Simulation summary

We ran HSE06 on C on Si's site near the interface of nitrided SiO2 on the polar faces of 4H-SiC (3.9 Å into the 4H-SiC from interface 2, the C face, (000-1), of 4H-SiC against nitrided SiO2, at a site bonded to 4 C) (remark: one site in one model; one charge is only metastable; this method missed its lab check; includes rebonding) and found that its vertical level above valence band of 4H-SiC (charge -1 to 0) is 2.19 eV, its relaxation energy after the vertical transition (charge -1 to 0) is 1.52 eV and its mass-weighted displacement ΔQ between the charge states (0/-1) is 2.8 amu^½ Å.